First-principles data

When the reaction O-Al(NMe2)2* + NH3 → O-Al(NH2)(NMe2)* + HNMe2 (co-reactant's ligand exchange; following O-H* + Al(NMe2)3 → O-Al(NMe2)2* + HNMe2; the grafted Al is bonded to one O and one OH of the surface) on α-cristobalite SiO2(101) with 4.9 single silanols per nm² (1.63 nm² cell) is calculated with r²SCAN+rVV10, the outward dipole moment change Δμ per cell after the reaction step, relative to the surface before it, excluding any gas-phase product is 0.11 e Å.